DFT results

Calculations on Si: silicon with 1 Li and 1 H added, and 1 Si removed, in charge state −2, structure 10f890 with PBEsol yield an energy relative to the starting structure of -0.55 eV.